crystal; space group; method; surface energy [J/m2]
tetragonal YB2C2(102); P4/mbm, #127; r2SCAN; 1.89
monoclinic AuSbTe(111); C2/c, #15; r2SCAN+rVV10; 0.50
monoclinic Cr3(PO4)2(011); P21/c, #14; r2SCAN+U+rVV10; 0.82
monoclinic HgZn2Se3(101); Cc, #9; r2SCAN; 0.33